First-principles data

MgIrP (P-6m2) | DFT-LDA | electronic density of states near the Fermi level (within about 0.2 eV): 0.452 states/eV per atom
Ti3S2Se4 (P3m1) | DFT-LDA | electronic density of states near the Fermi level (within about 0.2 eV): 0.292 states/eV per atom
beta1-Cu3Al, +1% axial strain in the [001] direction | DFT (PBEsol) | electronic density of states near the Fermi level (within about 0.2 eV): 0.266 states/eV per atom | average band velocity magnitude at EF: 11.76 10⁵ m/s
cubic Ba2Sb (Fm-3m, No. 225), at the lattice parameters of Ba2As | DFT (PBEsol) | electronic density of states near the Fermi level (within about 0.2 eV): 0.879 states/eV per atom | average band velocity magnitude at EF: 3.148 10⁵ m/s